{"compound": "amorphous InGaZnO4", "system": "Ga atom (bonded to 4 O; 3.67 Å from the defect) at an O vacancy holding one H (charge -1; as H on metal; the missing O was bonded to 1 In, 1 Ga and 1 Zn; nearest metals In at 1.6 Å, Ga at 1.7 Å, Zn at 2.5 Å, Zn at 2.7 Å and Ga at 3.7 Å)", "method": "r2SCAN", "remark": "not checked against measurements; a learned potential made the glass; metals trap two of the electrons, and in HSE06 such forms are almost never as stable as charge +1; without the cell's charged background, about 0.2 eV higher per unit of positive charge; with the core hole its sign may differ", "initial-state chemical shift of the Ga 1s binding energy from its mean in the defect-free film [eV]": -0.46, "Ga 1s binding energy shift in the initial-state approximation, relative to the same atom without the defect [eV]": 0.01}